Simulation summary

* Nb5Pd4Au (No. 123), 197Au Mössbauer effect: DFT-r2SCAN ΔEQ(Au) -2.00 mm/s, gold electric field gradient (Vzz) -18.8 ×10²¹ V/m², asymmetry parameter η of the Au EFG tensor 0.00